DFT results

| compound | symmetry | method | result |
|---|---|---|---|
| CTe₂Y₃ | C2/c, monoclinic | r²SCAN+rVV10 | unscreened Drude ħω_p 2.92 eV; lowest bare plasma energy over all polarisations 2.06 eV; first (lowest) plasmon energy 1.11 eV; above-plasmon transparency window width 0.27 eV; solar absorptance αs (opaque) 66 %; visible light transmittance of a 10 nm film 48 % |
| HfTiRh2 | Cmcm | r²SCAN | unscreened Drude ħω_p 4.47 eV; lowest bare plasma energy over all polarisations 4.00 eV; first (lowest) plasmon energy 11.77 eV; solar absorptance αs (opaque) 42 %; visible light transmittance of a 10 nm film 28 %; width of the hyperbolic region 0.00 eV |
| Hf₂NTiZr | P4/mmm, tetragonal | r²SCAN | unscreened Drude ħω_p 4.27 eV; lowest bare plasma energy over all polarisations 3.73 eV; first (lowest) plasmon energy 9.70 eV; solar absorptance αs (opaque) 43 %; visible light transmittance of a 10 nm film 24 %; width of the hyperbolic region 0.00 eV |
| NiPRu | F-43m, cubic | r²SCAN | unscreened Drude ħω_p 6.22 eV; first (lowest) plasmon energy 22.27 eV; negative of the ratio of the real to the imaginary part of the permittivity at 633 nm 0.31; solar absorptance αs (opaque) 38 %; visible light transmittance of a 10 nm film 29 %; ⟨ε2^inter⟩ (800–2500 nm) 26 |
| MgSb₃Zr₅ | P6₃/mcm, hexagonal | r²SCAN | unscreened Drude ħω_p 2.76 eV; lowest bare plasma energy over all polarisations 2.44 eV; first (lowest) plasmon energy 17.04 eV; negative of the ratio of the real to the imaginary part of the permittivity at 633 nm 0.11; solar absorptance αs (opaque) 45 %; visible light transmittance of a 10 nm film 29 % |
| SiSnSr₂Zn₂ | P-6m2, hexagonal | r²SCAN | unscreened Drude ħω_p 1.80 eV; lowest bare plasma energy over all polarisations 0.81 eV; first (lowest) plasmon energy 11.63 eV; solar absorptance αs (opaque) 53 %; visible light transmittance of a 10 nm film 24 %; width of the hyperbolic region 0.00 eV |
| IrRh₄Ti | Cmmm, orthorhombic | r²SCAN | unscreened Drude ħω_p 5.33 eV; lowest bare plasma energy over all polarisations 4.32 eV; first (lowest) plasmon energy 9.69 eV; negative of the ratio of the real to the imaginary part of the permittivity at 633 nm 0.36; solar absorptance αs (opaque) 27 %; visible light transmittance of a 10 nm film 10 % |
| Ir₂Mg₃Y₃Zn | P-62m, hexagonal | r²SCAN | unscreened Drude ħω_p 3.59 eV; lowest bare plasma energy over all polarisations 2.78 eV; first (lowest) plasmon energy 13.49 eV; negative of the ratio of the real to the imaginary part of the permittivity at 633 nm 0.38; solar absorptance αs (opaque) 36 %; visible light transmittance of a 10 nm film 23 % |
| Ca₂Pt₃Y₂ | R-3m, rhombohedral | r²SCAN | unscreened Drude ħω_p 3.65 eV; lowest bare plasma energy over all polarisations 3.03 eV; first (lowest) plasmon energy 10.89 eV; solar absorptance αs (opaque) 43 %; visible light transmittance of a 10 nm film 31 %; width of the hyperbolic region 0.00 eV |
| Au₄BaIn₂Mg | R-3m, rhombohedral | r²SCAN | unscreened Drude ħω_p 5.45 eV; lowest bare plasma energy over all polarisations 2.71 eV; first (lowest) plasmon energy 9.71 eV; negative of the ratio of the real to the imaginary part of the permittivity at 633 nm 0.24; solar absorptance αs (opaque) 30 %; visible light transmittance of a 10 nm film 19 % |
| GaMg₂Zn | Amm2, orthorhombic | r²SCAN | unscreened Drude ħω_p 7.25 eV; lowest bare plasma energy over all polarisations 5.16 eV; first (lowest) plasmon energy 12.45 eV; negative of the ratio of the real to the imaginary part of the permittivity at 633 nm 0.54; solar absorptance αs (opaque) 26 %; visible light transmittance of a 10 nm film 10 % |
| Ir₃Mn₂Ni₃ | Pmmm, orthorhombic | r²SCAN | unscreened Drude ħω_p 4.47 eV; lowest bare plasma energy over all polarisations 3.17 eV; first (lowest) plasmon energy 23.74 eV; negative of the ratio of the real to the imaginary part of the permittivity at 633 nm 0.18; solar absorptance αs (opaque) 31 %; visible light transmittance of a 10 nm film 12 % |
| Mo₅VW₆ | Immm, orthorhombic | r²SCAN | unscreened Drude ħω_p 6.54 eV; lowest bare plasma energy over all polarisations 6.23 eV; first (lowest) plasmon energy 12.47 eV; solar absorptance αs (opaque) 36 %; visible light transmittance of a 10 nm film 18 %; width of the hyperbolic region 0.00 eV |
| Ag₉Mg₃Sr | C2/m, monoclinic | r²SCAN | unscreened Drude ħω_p 5.70 eV; lowest bare plasma energy over all polarisations 5.47 eV; first (lowest) plasmon energy 7.74 eV; negative of the ratio of the real to the imaginary part of the permittivity at 633 nm 2.6; solar absorptance αs (opaque) 16 %; visible light transmittance of a 10 nm film 38 % |
| CuSbTi | I4/mmm, tetragonal | r²SCAN | unscreened Drude ħω_p 3.42 eV; lowest bare plasma energy over all polarisations 2.36 eV; first (lowest) plasmon energy 16.33 eV; solar absorptance αs (opaque) 49 %; visible light transmittance of a 10 nm film 29 %; width of the hyperbolic region 0.00 eV |
| Ga₄Pt₆Sr | P-6m2, hexagonal | r²SCAN | unscreened Drude ħω_p 3.79 eV; lowest bare plasma energy over all polarisations 3.33 eV; first (lowest) plasmon energy 12.49 eV; negative of the ratio of the real to the imaginary part of the permittivity at 633 nm 0.10; solar absorptance αs (opaque) 41 %; visible light transmittance of a 10 nm film 24 % |
| Sc₃Se₄ | R-3m, rhombohedral | r²SCAN+rVV10 | unscreened Drude ħω_p 2.45 eV; lowest bare plasma energy over all polarisations 0.70 eV; first (lowest) plasmon energy 18.26 eV; onset of interband transitions 0.53 eV; solar absorptance αs (opaque) 70 %; visible light transmittance of a 10 nm film 61 % |
| Zr2VPdN | P4/mmm | r²SCAN | unscreened Drude ħω_p 3.11 eV; lowest bare plasma energy over all polarisations 1.97 eV; first (lowest) plasmon energy 13.17 eV; solar absorptance αs (opaque) 47 %; visible light transmittance of a 10 nm film 22 %; width of the hyperbolic region 0.00 eV |
| AsLaSY | R3m, rhombohedral | r²SCAN+rVV10 | unscreened Drude ħω_p 4.54 eV; lowest bare plasma energy over all polarisations 4.37 eV; first (lowest) plasmon energy 1.63 eV; above-plasmon transparency window width 0.46 eV; solar absorptance αs (opaque) 54 %; visible light transmittance of a 10 nm film 68 % |
| GaIr₃La₂ | R-3m, rhombohedral | r²SCAN | unscreened Drude ħω_p 3.80 eV; first (lowest) plasmon energy 12.81 eV; negative of the ratio of the real to the imaginary part of the permittivity at 633 nm 0.04; solar absorptance αs (opaque) 42 %; visible light transmittance of a 10 nm film 22 %; width of the hyperbolic region 0.00 eV |
| La₄SSe₂Sn | Imma, orthorhombic | r²SCAN+rVV10 | unscreened Drude ħω_p 3.01 eV; lowest bare plasma energy over all polarisations 2.83 eV; first (lowest) plasmon energy 11.56 eV; solar absorptance αs (opaque) 61 %; visible light transmittance of a 10 nm film 50 %; width of the hyperbolic region 0.00 eV |
| CaPt₂SrZn₂ | P-3m1, trigonal | r²SCAN | unscreened Drude ħω_p 5.01 eV; lowest bare plasma energy over all polarisations 3.22 eV; first (lowest) plasmon energy 6.97 eV; negative of the ratio of the real to the imaginary part of the permittivity at 633 nm 0.24; solar absorptance αs (opaque) 43 %; visible light transmittance of a 10 nm film 33 % |
| BiCoInLa₄ | Cmcm, orthorhombic | r²SCAN | unscreened Drude ħω_p 2.42 eV; lowest bare plasma energy over all polarisations 1.98 eV; first (lowest) plasmon energy 10.64 eV; solar absorptance αs (opaque) 50 %; visible light transmittance of a 10 nm film 32 %; width of the hyperbolic region 0.00 eV |
| Cr3Si-type Nb₃Si | - | r²SCAN | unscreened Drude ħω_p 4.00 eV; first (lowest) plasmon energy 19.97 eV; solar absorptance αs (opaque) 37 %; visible light transmittance of a 10 nm film 17 %; ⟨ε2^inter⟩ (800–2500 nm) 51 |